| crystal | symmetry | case | theory | remark | result |
|---|---|---|---|---|---|
| Ru3Ga | I4/mmm | (100) surface, 5.6 Å film | LDA | - | density of states within about 0.2 eV of the Fermi level 1.562 states/eV per atom |
| TiSi | Cmmm | (100) surface, 7.3 Å film | LDA | - | density of states within about 0.2 eV of the Fermi level 0.742 states/eV per atom |
| WP | P-6m2 | (11-20) surface, 9.6 Å film | PBEsol | - | density of states within about 0.2 eV of the Fermi level 0.721 states/eV per atom |
| orthorhombic TaWS4 | Pmma | free-standing 2D crystal, number of layers: 1 | PBE+D3(BJ) | - | density of states within about 0.2 eV of the Fermi level 0.429 states/eV per atom |
| hcp elemental silver | P63/mmc | (10-10) slab, 4.9 Å thick | PBE | doubtful | density of states within about 0.2 eV of the Fermi level 0.256 states/eV per atom |
| cubic tantalum metal | Im-3m | (110) slab, 9.3 Å thick | PBE | - | density of states within about 0.2 eV of the Fermi level 1.270 states/eV per atom |
| Ag2In3 | - | (0001)-oriented film, roughly 12 Å in thickness, outermost In sites occupied by Sn | WC | doubtful | density of states within about 0.2 eV of the Fermi level 0.304 states/eV per atom |
| SrCdSi3 | I4mm | (100) surface, 7.0 Å film | PBEsol | doubtful | density of states within about 0.2 eV of the Fermi level 0.351 states/eV per atom |
| half-Heusler LiInSn | - | - | PBE | doubtful | density of states within about 0.2 eV of the Fermi level 0.058 states/eV per atom |
| L12 TiCo3 | Pm-3m | (111) surface, 8.2 Å film | PBE | - | density of states within about 0.2 eV of the Fermi level 1.030 states/eV per atom; spin polarisation near the Fermi level -52.09 %; largest spin moment on one atom 1.301 μB |
| marcasite-type nickel diarsenide | - | (001) slab, 8.9 Å thick | PBEsol | - | density of states within about 0.2 eV of the Fermi level 0.489 states/eV per atom |
| α-elemental bismuth | - | (0001) slab, 7.7 Å thick | LDA | - | density of states within about 0.2 eV of the Fermi level 0.134 states/eV per atom |
| nickel monoaluminide | - | (110)-oriented film, roughly 8 Å in thickness, outermost Al sites occupied by Ga | PBE | - | density of states within about 0.2 eV of the Fermi level 0.542 states/eV per atom |
| tetragonal RuCoAl2 | P4/mmm | - | r2SCAN | - | density of states within about 0.2 eV of the Fermi level 0.483 states/eV per atom; mean Fermi velocity 4.543 10⁵ m/s |
| WC-type niobium mononitride | - | (11-20) slab, 8.8 Å thick | r2SCAN | - | density of states within about 0.2 eV of the Fermi level 0.541 states/eV per atom |
| tetragonal IrCoNiSi6 | I4mm | (100) slab, 7.7 Å thick | PBE | - | density of states within about 0.2 eV of the Fermi level 0.309 states/eV per atom |
| monoclinic ordered MoSe0.5Te1.5 | Pm | free-standing 2D crystal, 2-layer slab | LDA | - | density of states within about 0.2 eV of the Fermi level 0.341 states/eV per atom |
| TaNbCTe | Imm2 | - | vdW-DF-cx | doubtful | density of states within about 0.2 eV of the Fermi level 0.256 states/eV per atom |
| cubic VMn | Pm-3m | (110) slab, 4.0 Å thick | revPBE | doubtful | density of states within about 0.2 eV of the Fermi level 1.279 states/eV per atom |
| Co | - | (110) film, about 8 Å thick, with Ni for the outermost Co | r2SCAN | - | density of states within about 0.2 eV of the Fermi level 0.987 states/eV per atom; spin polarisation near the Fermi level -67.03 %; largest spin moment on one atom 1.976 μB |
| rhombohedral ZrSSe | R3m | - | PBE+D2 | doubtful | density of states within about 0.2 eV of the Fermi level 0.147 states/eV per atom |
| MoSi2-type Ti2Zn | I4/mmm | (001) surface, 21.4 Å film | PBE | - | density of states within about 0.2 eV of the Fermi level 1.191 states/eV per atom |
| Mo | - | (111) film, about 13 Å thick, with Au for the outermost Mo | MS2 | - | density of states within about 0.2 eV of the Fermi level 0.663 states/eV per atom |
| CoPt | - | (110)-oriented film, roughly 11 Å in thickness, outermost Pt sites occupied by Si | PBEsol | - | density of states within about 0.2 eV of the Fermi level 1.251 states/eV per atom; largest spin moment on one atom 1.706 μB |